crystal, space group, method, result
Cs3RbMn2Br9, P-3m1, r2SCAN+U+rVV10, local magnetic moment on Mn 4.31 μ_B
rhombohedral Ca-Y-Ni compound Ca₃YNi₈, "R3m, No. 160", r2SCAN, mean Ca Bader volume 12.4 Å³; mean Y Bader volume 14.8 Å³; mean Ni Bader volume 16.1 Å³